Simulation summary

* low-density amorphous structure of InGaZnO₄ at 4.75 grams per cubic centimetre, O atom (bonded to 1 In, 1 Ga and 1 Zn; 3.48 Å from the defect) at an O vacancy holding one H (charge +1; as H on metal; the missing O was bonded to 1 Ga and 2 Zn; nearest metals Ga at 1.8 Å, Zn at 2.1 Å, Zn at 2.8 Å, In at 3.1 Å and Ga at 3.7 Å): r2SCAN meta-GGA (remark: not checked against measurements; a learned potential made the glass; without the cell's charged background, about 0.2 eV higher per unit of positive charge; with the core hole its sign may differ) initial-state contribution to the O 1s binding energy shift from the average over O atoms in the defect-free film -0.33 eV, initial-state O 1s core-level binding energy shift relative to the same atom in the defect-free structure 0.16 eV